Calculated properties

Crystal, Symmetry, System, Theory, Remark, Result
Pd2AgCuIn, R3m, -, PBEsol, -, electronic density of states near the Fermi level (within about 0.2 eV) 0.458 states/eV per atom
orthorhombic BiMnSe2Br, #62, "(001)-oriented surface, 12.7 Å thick layer", PBEsol, not the ground state, CBM depth below vacuum 3.96 eV
monoclinic AgPtO2, #12, "(110)-oriented surface, 8.8 Å thick layer", mBEEF, doubtful: it includes the strain energy of another functional's geometry, specific surface energy 1.70 J/m^2
monoclinic Co6Ti5Sc, #12, -, r2SCAN, -, electronic density of states near the Fermi level (within about 0.4 eV) 0.534 states/eV per atom; spin polarization around the Fermi energy 60.77 %; largest on-site spin moment 1.382 μB
K2MnCl4Br2, I4/mmm, "(101) surface, 5.7 Å film", PBEsol+U+SOC, doubtful: it includes the strain energy of another functional's geometry, specific surface energy 0.07 J/m^2
tetragonal Ru8GeSi7, #123, -, PBEsol, -, stiffness matrix element C33 510.9 GPa; stiffness matrix element C44 76.91 GPa; ν_H 0.320
tetragonal CoMo4Nb5, #123, "(110)-oriented surface, 9.0 Å thick layer", HSE06, -, magnetic moment 0.19 μB/atom
Bi2S2Se, R-3m, -, HSE06+D3, -, theoretical energy gap 1.51 eV
TiNi4Al5, P4/mmm, "Ag substituting for Ni (site 2 of 2), 1 in 16", HSE06, doubtful: it includes the strain energy of another functional's geometry, substitutional energy 1.79 eV
Ga4Al4Te3Se5, P3m1, "P substituting for Te (site 1 of 3), 1 in 9", r²SCAN+D3(BJ), "doubtful: the moment doesn't fit the electron count, so bands are partly filled on this k-mesh", net spin magnetic moment per cell 0.778 μB; largest on-site spin moment 0.167 μB
orthorhombic IrSrBaO4, #63, -, SevenNet-l3i5 (machine-learned potential), -, elastic-constant Debye temperature T_D 344.8 K
tetragonal Pt8Ti, #139, "(100)-oriented surface, 4.1 Å thick layer", HSE06, -, electronic density of states near the Fermi level (within about 0.2 eV) 1.155 states/eV per atom